Q: What does r2SCAN+U ΔSCF, scaled to measurement give for SrBrCl in Pnma?
A: The estimated lowest Eu²⁺ 4f→5d absorption energy is 3.44 eV.

Task: estimate the r2SCAN+U ΔSCF, scaled to measurement result for CaCN2 in Pnma.
Answer: estimated lowest Eu²⁺ 4f→5d absorption energy 2.63 eV

Q: What does r2SCAN+U ΔSCF, scaled to measurement give for Rb6Ba3P4S16 in P-4?
A: The estimated lowest Eu²⁺ 4f→5d absorption energy is 2.61 eV.

Q: What does r2SCAN+U ΔSCF, scaled to measurement give for SrS2 in I4/mcm?
A: The estimated lowest Eu²⁺ 4f→5d absorption energy is 2.32 eV.

Task: estimate the r2SCAN+U ΔSCF, scaled to measurement result for Rb4P2S6 in C2/m.
Answer: estimated lowest Eu²⁺ 4f→5d absorption energy 2.78 eV